Simulation summary

m-HfO2, In atom occupying a Hf lattice site, total magnetization (μB): 2 for q = +1, 1 for q = 0 by HISS (remark: the same atoms are lower as another defect) -> total mass-weighted distortion ΔQ (+1/0) 3.45 amu^½ Å, max. atomic displacement, +1/0 0.18 Å